Simulation summary

InP with 4×10¹³ cm⁻³ Be at +0.6% strain by VASP (r2SCAN) → binding energy E_b 34.0 meV, ⟨r²⟩^(1/2) 2.92 nm
+0.3%-strained GaAs with Ge impurities at a density of 1×10¹⁴ cm⁻³ by VASP (r2SCAN) → binding energy E_b 28.2 meV, ⟨r²⟩^(1/2) 3.53 nm, dopant freeze-out temperature 45.3 K
silicon containing 3×10¹³ gallium atoms/cm³ and strained by +0.3% by effective-mass theory with HSE06 parameters and dopant level → binding energy E_b 46.5 meV
InP at strain ε = +0.6% (Cd content 4×10¹³ cm⁻³) by VASP (r2SCAN) → binding energy E_b 42.1 meV, ⟨r²⟩^(1/2) 2.42 nm
Mg-doped GaP (5×10¹⁶ cm⁻³) under +0.28% strain by effective-mass theory with HSE06 parameters and dopant level → binding energy E_b 47.0 meV, ⟨r²⟩^(1/2) 2.45 nm